First-principles data

## Co3 Ir2 [#71], (001) slab, 12.9 Å thick layer
DFT-LDA results
remark: doubtful: it includes the strain energy of another functional's geometry
E_surf: 3.85 J/m^2